First-principles data

We ran r2SCAN+rVV10 on KCrAs2OSe6 (C2) and found that its field gradient Vzz (O) is 13.8 ×10²¹ V/m², its field gradient's asymmetry (O) is 0.68, its quadrupole coupling size (O) is 8.54 MHz and its highest NQR line (O) is 2.38 MHz.
When Mg3RuO6 (R-3) is calculated with r2SCAN, the plasma frequency is 1.20 eV, the rms Fermi velocity is 1.41 ×10⁵ m/s, the resistivity times mean free path is 50.6 ×10⁻¹⁶ Ω m², the lowest plasma frequency is 1.19 eV, the highest plasma frequency is 1.22 eV and the resistivity times mean free path along best axis is 47.3 ×10⁻¹⁶ Ω m².